DFT results

CdZn₆O₇ (space group C2, No. 5), N-on-O substitution (NO) (site 1 of 4), 7.14% N doping
functional: r2SCAN
total spin moment per cell: 1 μB
largest single-site spin moment (m_max): 0.544 μB

calcium magnesium nitride (space group P-3m1, No. 164), Si-on-N substitution (SiN), 1 of 12 replaced
functional: r2SCAN
total spin moment per cell: 1.001 μB
largest single-site spin moment (m_max): 0.201 μB

tetragonal barium molybdate(VI), P-on-Mo substitution (PMo), 1 of 4 replaced
functional: TASK
total spin moment per cell: 0.999 μB
largest single-site spin moment (m_max): 0.224 μB

SiSSe (space group C2/m, No. 12), As-on-S substitution (AsS), 25% As doping
functional: TASK
total spin moment per cell: 0.998 μB
largest single-site spin moment (m_max): 0.410 μB

K₃Ag₃Os₃I₂Cl₁₆ (space group P1, No. 1), large pair separation
functional: r2SCAN
total spin moment per cell: 6 μB
largest single-site spin moment (m_max): 1.303 μB

CoPtF₆ (space group R-3, No. 148), Cr-on-Co substitution (CrCo), 1 of 4 replaced
functional: r2SCAN+rVV10
total spin moment per cell: 11 μB
largest single-site spin moment (m_max): 2.700 μB

MgZn5S3Te3 (space group P3m1), neutral Zn vacancy (site 2 of 5), 36-atom cell
functional: PBEsol
remark: doubtful
total spin moment per cell: 0.326 μB
largest single-site spin moment (m_max): 0.056 μB

half-Heusler TiPtGe (space group F-43m, No. 216), Bi-on-Pt substitution (BiPt), 25% Bi doping
functional: r2SCAN
total spin moment per cell: 3.094 μB
largest single-site spin moment (m_max): 0.640 μB

ScNi5 (space group P6/mmm), Al substituting for Ni (6-fold site), 10% Al
functional: rSCAN
remark: doubtful
total spin moment per cell: 1.775 μB

Ba₄Nb₂O₉ (space group P6₃/m, No. 176), Sn-on-Nb substitution (SnNb), 1 of 4 replaced
functional: PBEsol
total spin moment per cell: 1 μB
largest single-site spin moment (m_max): 0.182 μB

zinc metasilicate (space group Ibam, No. 72), Bi-on-Si substitution (BiSi), 1 of 8 replaced
functional: PBEsol
total spin moment per cell: 1 μB
largest single-site spin moment (m_max): 0.199 μB

AgBGeO4 (space group I-4), Be substituting for B, 1 in 4
functional: r2SCAN
total spin moment per cell: 1 μB
largest single-site spin moment (m_max): 0.147 μB

PtNiF₂ (space group R-3m, No. 166), neutral Pt antisite on the Ni site (PtNi), 36-atom supercell
functional: HSE06
total spin moment per cell: 16.89 μB
largest single-site spin moment (m_max): 1.758 μB

PdSnSe₃ (space group C2/m, No. 12), neutral vacancy on the Pd sublattice (VPd), 30-atom supercell
functional: r2SCAN+rVV10
total spin moment per cell: 2 μB
largest single-site spin moment (m_max): 0.286 μB

In₄P₃Sb (space group R3m, No. 160), neutral vacancy on the P sublattice (VP) (site 3 of 3), 32-atom supercell
functional: optB88-vdW
remark: doubtful: the moment doesn't fit the electron count, so bands are partly filled on this k-mesh
total spin moment per cell: 0.525 μB
largest single-site spin moment (m_max): 0.102 μB

CaCdPH (space group P6₃mc, No. 186), neutral vacancy on the H sublattice (VH), 32-atom supercell
functional: r2SCAN
total spin moment per cell: 1 μB
largest single-site spin moment (m_max): 0.113 μB

Cr₂Se₂ClI (space group Pmm2, No. 25), Br-on-I substitution (BrI), 1 of 4 replaced
functional: LDA
total spin moment per cell: 24 μB
largest single-site spin moment (m_max): 2.989 μB

Na2ScCrO4 (space group P2/m), neutral O vacancy (3-fold site), 32-atom cell
functional: LDA
total spin moment per cell: 12 μB
largest single-site spin moment (m_max): 3.072 μB

CaCu₃O₄ (space group Cmmm, No. 65), S-on-O substitution (SO), 25% S doping
functional: LDA
remark: doubtful
total spin moment per cell: 0.000 μB
largest single-site spin moment (m_max): 0.000 μB

BaLa₂FeS₅ (space group I4/mcm, No. 140), Cr-on-Fe substitution (CrFe), 1 of 4 replaced
functional: PBEsol
remark: doubtful: it relaxed to a cell whose proportions differ from the given one's by over 8%
total spin moment per cell: 14 μB
largest single-site spin moment (m_max): 2.972 μB

MgZn6S6Se (space group R3m), neutral Zn vacancy (site 6 of 6), 42-atom cell
functional: r2SCAN
remark: doubtful: the moment doesn't fit the electron count, so bands are partly filled on this k-mesh
total spin moment per cell: 1.75 μB
largest single-site spin moment (m_max): 0.304 μB

Cd₆STe₅ (space group P3m1, No. 156), neutral vacancy on the Cd sublattice (VCd) (site 4 of 6), 36-atom supercell
functional: WC
remark: doubtful
total spin moment per cell: 0.248 μB
largest single-site spin moment (m_max): 0.052 μB

disodium sulfite (space group P-3, No. 147), neutral vacancy on the Na sublattice (VNa) (site 3 of 3), 36-atom supercell
functional: LDA
total spin moment per cell: 1 μB
largest single-site spin moment (m_max): 0.437 μB

2H-gallium monophosphide, Te-on-Ga substitution (TeGa), 1 of 18 replaced
functional: vdW-DF-cx
remark: doubtful
total spin moment per cell: 0.253 μB
largest single-site spin moment (m_max): 0.078 μB

hardystonite (Ca₂ZnSi₂O₇), Bi-on-Zn substitution (BiZn), 1 of 4 replaced
functional: r2SCAN
total spin moment per cell: 1 μB

GeCu₂O₄ (space group C2/c, No. 15), S-on-O substitution (SO), 1 of 16 replaced
functional: PBEsol
remark: doubtful: it relaxed to a cell whose proportions differ from the given one's by over 8%
total spin moment per cell: 0.064 μB
largest single-site spin moment (m_max): 0.548 μB

CaPd₃S₄ (space group Pm-3n, No. 223), N-on-S substitution (NS), 1 of 16 replaced
functional: rev-vdW-DF2
remark: doubtful: the moment doesn't fit the electron count, so bands are partly filled on this k-mesh
total spin moment per cell: 0.878 μB
largest single-site spin moment (m_max): 0.377 μB

chalcopyrite silver aluminium diselenide (space group I-42d, No. 122), Ta-on-Ag substitution (TaAg), 1 of 10 replaced
functional: PBEsol
total spin moment per cell: 3.926 μB
largest single-site spin moment (m_max): 1.686 μB

hilgardite-1A (Ca2H2B5O10Cl) (space group P1), neutral H vacancy (site 1 of 2), 40-atom cell
functional: PBEsol+D3(BJ)
total spin moment per cell: 1 μB
largest single-site spin moment (m_max): 0.510 μB

rhombohedral BiFeO3 (space group R3c), Cr substituting for Bi, 1 in 8
functional: r2SCAN+rVV10
total spin moment per cell: 3 μB
largest single-site spin moment (m_max): 3.873 μB

In₂GaAl₃As₆ (space group P3m1, No. 156), Ge-on-In substitution (GeIn) (site 2 of 2), 1 of 8 replaced
functional: PBEsol
remark: doubtful: the moment doesn't fit the electron count, so bands are partly filled on this k-mesh
total spin moment per cell: 0.553 μB
largest single-site spin moment (m_max): 0.068 μB

zinc-blende beryllium monosulfide (space group F-43m, No. 216), Sn-on-S substitution (SnS), 1 of 16 replaced
functional: PBEsol
total spin moment per cell: 2 μB
largest single-site spin moment (m_max): 0.226 μB